DFT results

1. amorphous SiO2 with 4.1 OH per nm², MoCl5 adsorbed on a full inhibitor layer of methanesulfonic acid (bound by MeSO3H + OH* → CH3SO3* + H2O; 3.4 per nm²), less one molecule per cell,, 1.45 nm² cell: optB88-vdW//r2SCAN+rVV10 (remark: not checked against measurements; one patch of a glass that a learned potential made; the slab has a lower form) non-dissociative adsorption energy (negative if bound) -1.04 eV